First-principles data

formula & functional & remark & bond dissociation energy at 0 K [eV] \\
\hline
the gas-phase dissociation BMe2(CH2Ph) → BMe2 + CH2Ph & CCSD(T)//ωB97X-D3(BJ) & not checked against measurements & 3.93 \\
MoO₂Cl₂ + H₂O dissociation channel of the isolated MoO₂Cl₂(OH₂) molecule & CCSD(T)//ωB97X-D3(BJ) & not checked against measurements; some of this molecule's thresholds have a large triples correction & 0.37 \\
gas-phase dissociation Co(CO)2(NO)(PMe3) → Co(CO)(NO)(PMe3) + CO & PBE0-D3(BJ)//ωB97X-D3(BJ) & not checked against measurements & 1.57 \\
gas-phase dissociation Pd(allyl)2 → Pd(allyl) + allyl & CCSD(T)//ωB97X-D3(BJ) & not checked against measurements & 3.26 \\
gas-phase dissociation Nb(tBu)Cl4 → Nb(tBu)Cl3 + Cl & ωB97M-V//ωB97X-D3(BJ) & not checked against measurements & 2.78 \\
gas-phase dissociation FeCp(NH2) → Fe(NH2) + Cp & CCSD(T)//ωB97X-D3(BJ) & not checked against measurements; a ground state's spin is unsure & 3.92 \\
gas-phase dissociation MoOCl(OiPr) → MoCl(OiPr) + O & CCSD(T)//ωB97X-D3(BJ) & not checked against measurements; some of this molecule's thresholds have a large triples correction & 6.87 \\
gas-phase dissociation YCl2(NEt2) → YCl(NEt2) + Cl & r²SCAN-D4//ωB97X-D3(BJ) & not checked against measurements & 5.33 \\
gas-phase dissociation Hf(NiPr2)(OMe)3 → Hf(NiPr2)(OMe)2 + OCH3 & PBE0-D3(BJ)//ωB97X-D3(BJ) & not checked against measurements & 4.93 \\
gas-phase SbCl₂(NiPr₂) fragmenting into SbCl(NiPr₂) and atomic chlorine & r²SCAN-D4//ωB97X-D3(BJ) & not checked against measurements & 3.52 \\
gas-phase dissociation Hf(NMe2)3(O2CH) → Hf(NMe2)2(O2CH) + NMe2 & r²SCAN-D4//ωB97X-D3(BJ) & not checked against measurements & 3.97 \\
gas-phase dissociation CrCp(CO)(NO) → Cr(CO)(NO) + Cp & ωB97M-V//ωB97X-D3(BJ) & not checked against measurements; spin-contaminated & 3.62 \\
Sc(iPr)Cl₂(g) → ScCl₂(g) + iPr(g) & CCSD(T)//ωB97X-D3(BJ) & not checked against measurements & 3.09 \\
gas-phase dissociation Co(CO)2(NO)(NMe3) → Co(CO)(NO)(NMe3) + CO & ωB97M-V//ωB97X-D3(BJ) & not checked against measurements; spin-contaminated & 1.06 \\
gas-phase dissociation Ti(GeH3)(NMe2)3 → Ti(GeH3)(NMe2)2 + NMe2 & PBE0-D3(BJ)//ωB97X-D3(BJ) & not checked against measurements & 3.45 \\
the gas-phase dissociation ScH(NEtMe)2 → ScH(NEtMe) + NEtMe & r²SCAN-D4//ωB97X-D3(BJ) & not checked against measurements & 3.59 \\